Simulation summary

Compound  Symmetry  Functional  Remark  Theoretical energy band gap [eV]  experiment
lanthanum yttrium ruthenium silicide (LaYRu2Si4)  #6  r²SCAN  -  0.0  -
Ag2TcF6  P42/mnm  HSE  -  3.8  -
Na2P2S6  #11  HSE  -  3.1  -
cesium thallium rhodium fluoride (CsTlRhF6)  #149  HSE  -  1.0  -
vanadium ruthenium silicide (V2RuSi)  #40  r²SCAN  -  0.0  -
K3Al2H9  P63/mmc  HSE  -  4.1  -
C15H11NO4  P-1  HSE  -  3.7  -
potassium strontium cerium sulfide (K3SrCe2S6)  #12  HSE  -  0.3  -
Zr-Ni-Sn compound Zr2Ni2Sn  #127  r²SCAN  -  0.0  -
ordered RbI0.5Br1.5  #137  HSE  -  2.2  -
mercury beryllium sulfide (Hg3BeS4)  #121  HSE  -  1.4  -
NH4CH2O2N  Ibam  HSE  -  6.9  -
Hf-In compound HfIn2  #62  r²SCAN  -  0.0  -
rocksalt nickelous oxide  -  GW (G0W0 from r²SCAN)  -  3.7  band gap 4.0 eV (rock-salt, approximate, gap for the d states)
Tl2PrYSe4  P2/m  HSE  4f levels left out  1.6  -
ordered Ag2In2.5Ga0.5  #12  r²SCAN  -  0.0  -